DFT results

NbMo₅, (100) thin film, about 8 Å thick ({111} on the underlying cubic axes), with Ta for the outermost Mo | GGA-PBE | near-Fermi-level density of states (DOS, window half-width ≈ 0.2 eV) 0.963 states/eV per atom